Simulation summary

B31 nickel monosilicide, vacancy-assisted diffusion of substitutional arsenic on silicon sites, path: the lowest for long-range travel along one line / PBEsol (remark: a rival form or path lies close; not checked against measurements) / Em(ΔV/V0 = -1.5%, hydrostatic strain): 1.702 eV / Em(ΔV/V0 = +1.5%, hydrostatic strain): 1.528 eV / migration energy at -2% biaxial strain in the (001) plane: 1.734 eV / migration energy at +2% biaxial strain in the (001) plane: 1.433 eV / diffusion barrier under uniaxial [100] loading, strain -1%: 1.671 eV / diffusion barrier under uniaxial [100] loading, strain +1%: 1.553 eV
amorphous phase of In-Ga-Zn-O with 1:3:6 cation stoichiometry, O atom (bonded to 1 Ga and 2 Zn; 3.43 Å from the defect) at an O vacancy (charge +2; the missing O was bonded to 1 Ga and 3 Zn; nearest metals Zn at 2.1 Å, Zn at 2.4 Å, Ga at 2.5 Å, Ga at 2.9 Å and Zn at 3.2 Å) / LAK on r2SCAN geometries (remark: such values missed their lab check; a learned potential made the glass; the structure isn't a minimum in HSE06; includes a lasting rearrangement of the glass) / ¹⁷O quadrupolar coupling constant C_Q: 3.48 MHz
W-for-Zr substitution in a freestanding 1T-phase ZrS2 monolayer / r2SCAN+rVV10 (remark: such values missed their lab check) / trap level Et − Ev (+2/+1): 0.29 eV / trap depth Ec − Et (+2/+1): 1.25 eV / ε(+2/+1) vs. vacuum: -6.51 eV / trap level Et − Ev (+1/0): 0.72 eV / trap depth Ec − Et (+1/0): 0.81 eV / ε(+1/0) vs. vacuum: -6.08 eV
amorphous phase of In-Ga-Zn-O with 2:2:1 cation stoichiometry, In atom (neighbours O at 2.12, 2.16, 2.16 and 2.18 Å; H at 1.75 Å; nearest metal Ga at 3.24 Å; 1.75 Å from the defect) at interstitial H (charge -1; as H on metal; nearest metals In at 1.7 Å, Ga at 2.5 Å, Ga at 2.6 Å, Zn at 3.2 Å and Ga at 3.3 Å) / HSE06 ΔSCF on r2SCAN geometries (remark: not checked against measurements; a learned potential made the glass; usually not the lowest form at this charge; includes a lasting rearrangement of the glass; without the cell's charged background, about 0.2 eV higher per unit of positive charge) / In 3d core-level binding energy shift relative to the In average in the defect-free film: -0.37 eV
tetragonal P4mm PbTiO3(001) ferroelectric capacitor with Pd(001) electrodes under short-circuit boundary conditions, 16 cation planes thick, ending in TiO2 below and PbO above, fcc Pd strained to fit the film, abrupt single-domain model / PBEsol with a finer k-mesh on r2SCAN+rVV10 geometries (remark: not checked against measurements) / energy of the up-polarized state relative to the down-polarized state: -0.76 J/m²
InP (space group F-43m), under a constant hydrostatic pressure of 4 GPa, in tension along [100], other stresses relaxed, stress and strain counted from the hydrostatic state / PBEsol (remark: not checked against measurements; in r2SCAN an instability sets in before the peak) / ideal tensile strength (first maximum of the true stress): 19.6 GPa / engineering tensile strain at peak stress: 30 %
α-Al2O3 (space group R-3c), F on O's site next to Ga on Al's site, charge +1, atom: F with 3 Al at 1.92 to 2.18 Å and 1 Ga at 2.27 Å, part of the defect / HSE06 ΔSCF on r2SCAN geometries (remark: such values missed their lab check, which had only other elements) / F 1s core-level binding energy shift relative to substitutional F on the O site in charge state +1: -0.17 eV
aqueous conversion of [Cu(C2H2O2S)(H2O)2]⁻ (distorted T-shaped, singlet, ligand bound by 1 thiol S) to [Cu(C2H2O2S)(H2O)]⁻ (T-shaped, singlet, ligand bound by 1 carboxyl O and 1 thiol S), balanced by liquid water; ligand, in any protonation state: thioglycolate / ωB97M-V/SMD//B3LYP-D4 with no outer waters (remark: not checked against measurements) / standard Gibbs energy difference (products − reactants) at 25 °C: -10.4 kJ mol⁻¹
reaction of adsorbed Mo(NH2)Br with adsorbed H to produce adsorbed Mo(NH2) and HBr on the Mo/N-terminated (001) surface of β-Mo2N / harmonic transition-state theory on rev-vdW-DF2 (remark: this method missed its lab check on barriers; the saddle is only one stage's, and another may be higher; DFT didn't follow the whole path) / log10 of the reverse rate constant in s⁻¹ at 300 °C, per site at unit coverages: 13.1
bare Pt(111), one impact of a neutral 4 eV Xe atom, incident at 45° from the normal, on a line that passes 0.97 Å from Pt at the top and 1.34 Å from Pt at the top, slab at 0 K, at the moment of the greatest force on the projectile / r2SCAN molecular dynamics (remark: one trajectory, not a mean) / force acting on the projectile: 4.6 eV/Å / nearest-neighbour projectile–Pt separation dNN: 2.40 Å / projectile depth below the topmost host atom (negative if above): -1.98 Å / kinetic energy (KE) of the impinging particle: 1.92 eV
I–Re pair (neutral atoms, isolated), most stable electronic state found, E = 0 for the dissociated atoms / scalar-relativistic CCSD(T) (remark: not checked against measurements; lacks spin-orbit coupling, which matters here) / interaction energy at a separation of 1.2 Å: 138.5 eV / interaction energy at a separation of 1.3 Å: 92.62 eV / interaction energy at a separation of 1.4 Å: 61.20 eV / interaction energy at a separation of 1.5 Å: 40.28 eV / interaction energy at a separation of 1.6 Å: 26.42 eV / interaction energy at a separation of 1.8 Å: 9.917 eV
gaseous ScCl3(AsH3), name: (arsine)trichloroscandium / ωB97X-D3(BJ) / net atomic charge of scandium in the Hirshfeld scheme: 0.46 e / partial charge per Cl atom (Hirshfeld): -0.26 e / Hirshfeld charge on the arsine ligand: 0.32 e